Computed values

Compound  Symmetry  Functional  Remark  Result
Ba3BN3  P4/mmm  r²SCAN with spin–orbit coupling  The undoped crystal's own electrons and holes change the coefficient by 10 μV/K or more up to 10¹⁸ per cm³ at 600 K and up to 10¹⁹ at 900 K, and the second set's often at heavier doping and lower temperature too. Those values hang on the gap, and on giving electrons and holes the same relaxation time. r2SCAN usually makes a gap too narrow. HSE06 gives these bands a gap of 1.31 eV  intrinsic carrier concentration at 600 K 5.3e+16 cm⁻³; intrinsic carrier concentration at 900 K 1.3e+18 cm⁻³
half-Heusler NbFeSb  -  DFT (r2SCAN)  -  one-dimensional rms displacement of Nb atoms at 0 K 0.033 angstrom; one-dimensional rms displacement of Fe atoms at 0 K 0.036 angstrom; one-dimensional rms displacement of Sb atoms at 0 K 0.031 angstrom